First-principles data

trigonal Co2IrPd6 [P-3m1, no. 164] was studied in DFT-r2SCAN, where its E_f equals 0.03 eV per atom.

Within r²SCAN+rVV10, orthorhombic HgZn4TeSe4 [Imm2, no. 44] is found to have a G of 25 GPa and a Young modulus of 65 GPa.

Within DFT-r2SCAN, cubic HfNi5 [F-43m, no. 216] is found to have a G of 101 GPa and a Young modulus of 260 GPa.

rhombohedral Tl6Ti2O7 [R-3, no. 148] was studied in r²SCAN+rVV10, where its K0 equals 41 GPa.